r2SCAN+rVV10 gives orthorhombic Zr₃AlN (021) grown on monoclinic HfS₃ (001) (remark: this method failed a lab check: work of separation) a work of separation per unit area of 3.31 J/m².

r2SCAN+rVV10 gives cubic MgO (100) grown on monoclinic CuNbO₃ (110) a work of separation per unit area of 0.82 J/m², a shortest interfacial contact distance of 2.17 angstrom and an interface dipole of -1.66 eV.